{"compound": "HfIr3B4", "space_group": "P-3", "system": "neutral Ir vacancy, 48-atom cell, from the pure elements", "method": "HSE06", "remark": "doubtful: it includes the strain energy of another functional's geometry", "defect formation enthalpy ΔHf [eV]": 2.93}
{"compound": "ordered In0.5Al0.5P", "space_group": "Pmm2, no. 25", "system": "neutral Al-site vacancy (site 3 of 3), 24-atom supercell, elemental reference states", "method": "MACE-MPA-0 (machine-learned potential)", "defect formation enthalpy ΔHf [eV]": 4.20}
{"compound": "Hf3Co4Ge2Si2", "space_group": "Immm, no. 71", "system": "neutral Ge on the Co site, 33-atom supercell, elemental reference states", "method": "r²SCAN", "defect formation enthalpy ΔHf [eV]": 1.23}
{"compound": "Ta3MoSi2", "space_group": "Fmm2", "system": "neutral Si-on-Mo antisite, 36-atom cell, from the pure elements", "method": "r²SCAN", "defect formation enthalpy ΔHf [eV]": 1.81}